Task: estimate the ωB97X-D3(BJ) result for gaseous (CF3)2C=CH2⁺ (doublet, cation of: hexafluoroisobutene).
Answer: lowest Hirshfeld spin population on one C atom that bears no H 0.02, highest Hirshfeld spin population on one C atom that bears no H 0.39, lowest Hirshfeld spin population (N_α − N_β) on one F atom 0.00 and highest Hirshfeld-partitioned spin population at a single F center 0.05